Computed values

AsGaSiTe, two-dimensional structure, two layers, parallel, Te over Si by r²SCAN+D3(BJ) (remark: doubtful) => E<sub>vac</sub> − E<sub>VBM</sub> 5.5 eV
Sb2S2Te, sheet, two layers, parallel, S over Sb by rev-vdW-DF2 => E<sub>vac</sub> − E<sub>VBM</sub> 6.0 eV
F<sub>2</sub>NpO<sub>2</sub>, two-dimensional structure, two layers, parallel, O over O by HSE06 => E<sub>vac</sub> − E<sub>VBM</sub> 9.6 eV
ClCrS, two-dimensional structure by r²SCAN+rVV10+SOC (remark: doubtful) => E<sub>vac</sub> − E<sub>VBM</sub> 7.0 eV
AlGaSSe, two-dimensional structure, two layers, turned 180°, Se over S by PBEsol+D3(BJ) (remark: doubtful) => E<sub>vac</sub> − E<sub>VBM</sub> 5.0 eV
PbSeTeZn, two-dimensional structure, two layers, parallel, Se over Zn by HISS (remark: doubtful) => E<sub>vac</sub> − E<sub>VBM</sub> 6.0 eV
At<sub>2</sub>Sn, two-dimensional structure, two layers, turned 180°, At over At by LDA+SOC => E<sub>vac</sub> − E<sub>VBM</sub> 5.0 eV
NbS2H, sheet, two layers, parallel, S over S by TASK => E<sub>vac</sub> − E<sub>VBM</sub> 6.8 eV
Sc<sub>2</sub>Se<sub>3</sub>, two-dimensional structure, two layers, turned 180°, Se over a deeper Se by mTASK => E<sub>vac</sub> − E<sub>VBM</sub> 6.9 eV
PbAt2, sheet, two layers, turned 180°, At over At by HSE06 => E<sub>vac</sub> − E<sub>VBM</sub> 6.2 eV
Bi<sub>2</sub>Po<sub>2</sub>S, two-dimensional structure, two layers, turned 180°, Po over Po by r²SCAN+D3(BJ) => E<sub>vac</sub> − E<sub>VBM</sub> 5.0 eV
FI<sub>2</sub>La, two-dimensional structure, two layers, parallel, I over La by r²SCAN => E<sub>vac</sub> − E<sub>VBM</sub> 6.8 eV
GeP, two-dimensional structure, two layers, parallel, P over Ge by r²SCAN+D3(BJ) => E<sub>vac</sub> − E<sub>VBM</sub> 5.4 eV
GaSe, two-dimensional structure by rev-vdW-DF2 => E<sub>vac</sub> − E<sub>VBM</sub> 6.0 eV
In2SeS, sheet, two layers, parallel, S over In by rev-vdW-DF2 (remark: doubtful) => E<sub>vac</sub> − E<sub>VBM</sub> 5.8 eV
Bi<sub>2</sub>Po<sub>3</sub>, two-dimensional structure by r²SCAN+D3(BJ) => E<sub>vac</sub> − E<sub>VBM</sub> 5.1 eV
BSe, sheet, two layers, turned 180°, Se over a hollow by MS-B86bl => E<sub>vac</sub> − E<sub>VBM</sub> 5.5 eV
As<sub>2</sub>STe<sub>2</sub>, two-dimensional structure, two layers, parallel, Te over S by HSE06+D3 => E<sub>vac</sub> − E<sub>VBM</sub> 5.1 eV
NiO2, sheet by HSE06+D3 => E<sub>vac</sub> − E<sub>VBM</sub> 9.8 eV